crystal	theory	Pt–S internuclear separation for the new bond in the first-listed product [Å]	first-product Mayer bond order for the newly created Pt–S bond	Hirshfeld charge of Pt in the first product [e]	d(H–C) of the new bond in the second product [Å]	H–C Mayer bond order in the second product (new bond)
gas-phase reaction Pt(CH2CHCH2)2 + CH3SH → Pt(CH2CHCH2)(CH3S) + CH3CHCH2	ωB97X-D3(BJ)	2.21	1.20	0.18	1.10	0.96